DFT results

| Compound | System | Functional | Remark | Result |
|---|---|---|---|---|
| first transition state in the aqueous cleavage of the Si-Si bond of SiH2(OH)-SiH(SiH3)2 (a cluster model of silicon) by HF2⁻ | 3 further explicit waters, etchant at 1 mol/L, associative path; at this point: Si-F forms | B3LYP-D4/C-PCM | - | internuclear distance of the scissile Si–Si bond to the leaving group 2.334 angstrom; imaginary frequency (absolute value) 75 cm^-1; internuclear distance of the nascent Si–F bond 2.371 angstrom; angle θ between the incipient bond and the bond to the leaving group (LG) 74 ° |
| Al2O3 film on the In-terminated InP(001) substrate | In atom (bonded to 3 O at 2.05 to 2.37 Å and 2 P at 2.61 to 2.82 Å; 0.2 Å into the InP from the interface) in a stack | r2SCAN ΔSCF on HSE06 geometries | atoms' shifts narrowly missed their lab check; one small model of the interface | In 3d CLS vs. mean BE inside InP 0.34 eV |
| alpha-quartz O2Si | F_i-As_Si pair, charge -1, spin 1/2, about C1 symmetry, nucleus: O with 1 Si at 1.59 Å and 1 As at 1.85 Å, 1.85 Å from the atom with the most spin | r2SCAN on HSE06 geometries | this charge is never the stable one; in a test radical the isotropic part was over 25% off the all-electron value | ¹⁷O isotropic hyperfine coupling constant -81.9 MHz; b(¹⁷O) in A∥ = a + 2b -27.5 MHz |
| Si(100)-(2×1) with two H atoms per dimer, one at each end | adsorbed product of the step Si-H* + Hf(OMe)4 → Si-Hf(OMe)3* + MeOH, adsorption density 0.85 nm⁻² | r2SCAN on r2SCAN+rVV10 geometries | the product may have lower forms | vacuum-level shift upon adsorption (vs. the adsorbate-free surface) -0.88 eV |
| clean Si0.75Ge0.25(001)-2×1 | band of the umbrella of GeH3 bonded to Si (one mode per cell) at the reacting site after the step GeH4(g) → GeH3* + H* (at the two atoms of one dimer (bare Si and bare Si)), 2.4 nm² cell | DFT-PBEsol | not checked against measurements; the product may have lower forms | out-of-plane IR intensity per cell 75 km/mol |
| aqueous [Bi(NH2OH)(H2O)7]³⁺ | dodecahedral, singlet, ligand bound by 1 O on N, protonated at amine N; ligand, in any protonation state: hydroxylamine | B3LYP-D4/C-PCM with no outer waters | - | distance from the most positive H to its bonded O atom 0.972 angstrom; zero-point energy 559.9 kJ mol⁻¹; coordination number of the Bi center 8 |
| Cu(111) (clean surface) | reaction Ru(tmm)(CO)3 → Ru(tmm)(CO)2* + CO* (Ru(tmm)(CO)3 = tricarbonyl(trimethylenemethane)ruthenium) at a full inhibitor layer of hexafluoroacetylacetone (enol) (bound by Hhfac → C5HO2F6* + ½ H2; 2.7 per nm²), less one molecule per cell,, 1.48 nm² supercell | r2SCAN+rVV10 | not checked against measurements; the inhibitors move aside, over an unknown barrier | ETS − E(separated reactants) -0.90 eV; activation energy Ea referenced to the adsorbed state 0.38 eV; inhibitor-induced shift in transition-state energy (inhibited minus uninhibited surface, each at its best site) -0.14 eV; E(adsorbed products) − E(separated reactants) -1.51 eV |
| (Be, Sn)-codoped w-GaN with Be on 12.5% and Sn on 12.5% of cation sites | unstressed, disorder represented by a single Ga36Be6Sn6N48 quasirandom cell | DFT-r2SCAN | not checked against measurements | ε⊥^S (static, E ⊥ c) 10.55; κ33 (static, fixed strain) 11.82 |